Au₂O₃ in Fdd2, no. 43 by AM05 → electron band mass 0.94 m₀
Rb₂AuInI₆ in P4/mmm, no. 123 by DFT (PBE) → mean atomic volume 42.6 Å^3/atom